DFT results

ZrNi4Ag in F-43m, No. 216 was studied in derived from r2SCAN and from the RPA on the volume (on r2SCAN's orbitals), where its RPA-induced shrinkage equals -1.3 %. Within derived from r2SCAN and from the RPA on the volume (on r2SCAN's orbitals), AgCuHgSiS4 in I-4, No. 82 is found to have a RPA-induced shrinkage of 0.0 %.